Calculated properties

GW (G0W0 from HSE06) predicts that SrCa$_{3}$Au$_{2}$P$_{2}$ (Cm) has a computed VBM–CBM gap of 1.12 eV.
HSEsol predicts that the (100) facet of CsNaPo (P4/nmm) (5.4 Å thick film) (remark: doubtful: it includes the strain energy of another functional's geometry) has a surface energy of 0.21 J/m².